First-principles data

## Ga<sub>2</sub>Al<sub>5</sub> (space group R-3m, no. 166), Pb<sub>Al</sub> defect (site 2 of 3), 20% Pb substitution
PBE results
mean density of states in a window of roughly ±0.4 eV centred on E<sub>F</sub>: 0.429 states/eV per atom

## Fe<sub>2</sub>Co<sub>3</sub>Ni<sub>3</sub> (space group P-4m2, no. 115)
WC results
mean density of states in a window of roughly ±0.4 eV centred on E<sub>F</sub>: 0.896 states/eV per atom
near-E<sub>F</sub> spin polarization: -37.91 %
largest local spin magnetic moment μ<sub>spin</sub>: 2.690 μB

## Si<sub>3</sub>C (space group P-4m2, no. 115)
GFN1-xTB (tight binding) results
mean density of states in a window of roughly ±0.4 eV centred on E<sub>F</sub>: 0.111 states/eV per atom

## MnInAl (space group Fmmm, no. 69)
LDA results
mean density of states in a window of roughly ±0.4 eV centred on E<sub>F</sub>: 0.667 states/eV per atom
near-E<sub>F</sub> spin polarization: -11.73 %
largest local spin magnetic moment μ<sub>spin</sub>: 1.416 μB

## TiTaVSi6 (space group P2)
rSCAN results
mean density of states in a window of roughly ±0.4 eV centred on E<sub>F</sub>: 0.296 states/eV per atom

## ordered Ta<sub>0.5</sub>Nb<sub>0.5</sub>N (space group Imm2, no. 44), B<sub>N</sub> defect (next to 4 Nb and 2 Ta), 12.5% B substitution
PBE results
remark: doubtful
mean density of states in a window of roughly ±0.4 eV centred on E<sub>F</sub>: 0.353 states/eV per atom

## C15 CaAl<sub>2</sub> (space group Fd-3m, no. 227), C<sub>i</sub><sup>×</sup> defect, supercell size: 24 atoms
r2SCAN results
mean density of states in a window of roughly ±0.4 eV centred on E<sub>F</sub>: 0.391 states/eV per atom

## HfTiIr<sub>2</sub>Si<sub>4</sub> (space group Pm, no. 6), Co<sub>Ir</sub> defect (site 1 of 2), on 1 of 8 sublattice sites
r2SCAN results
mean density of states in a window of roughly ±0.4 eV centred on E<sub>F</sub>: 0.488 states/eV per atom

## InAl3N3P (space group Cm), neutral N vacancy (site 2 of 3), 24-atom cell
PBE+D3 results
mean density of states in a window of roughly ±0.4 eV centred on E<sub>F</sub>: 0.143 states/eV per atom

## In<sub>2</sub>GaTe<sub>2</sub>Se (space group P3m1, no. 156)
PBEsol results
mean density of states in a window of roughly ±0.4 eV centred on E<sub>F</sub>: 0.412 states/eV per atom

## ordered TiTe<sub>0.25</sub>S<sub>0.75</sub> (space group P-6m2, no. 187)
SCAN results
mean density of states in a window of roughly ±0.4 eV centred on E<sub>F</sub>: 0.665 states/eV per atom

## W<sub>2</sub>B (space group I4/mcm, no. 140), Ti<sub>W</sub> defect, biaxial ε<sub>∥</sub> = -2% on (001), doping level 1/16
PBE results
mean density of states in a window of roughly ±0.4 eV centred on E<sub>F</sub>: 0.511 states/eV per atom

## HfTa<sub>2</sub>MoW<sub>2</sub>C<sub>6</sub> (space group Pm, no. 6)
LDA (VWN) results
mean density of states in a window of roughly ±0.4 eV centred on E<sub>F</sub>: 0.381 states/eV per atom

## Cu3Au-type TiZn<sub>3</sub>, V<sub>Ti</sub><sup>×</sup> defect, supercell size: 32 atoms
PBEsol results
remark: doubtful: the average over energy may be far from the value at the Fermi level itself, and can even change the other way
mean density of states in a window of roughly ±0.4 eV centred on E<sub>F</sub>: 0.728 states/eV per atom

## Mg<sub>6</sub>AgIn (space group P4/mmm, no. 123), Au<sub>Mg</sub> defect (next to 4 In and 8 Mg), on 1 of 24 sublattice sites
optB88-vdW results
mean density of states in a window of roughly ±0.4 eV centred on E<sub>F</sub>: 0.393 states/eV per atom

## B1 ZrN, O<sub>N</sub> defect, on 1 of 16 sublattice sites
PBEsol results
mean density of states in a window of roughly ±0.4 eV centred on E<sub>F</sub>: 0.314 states/eV per atom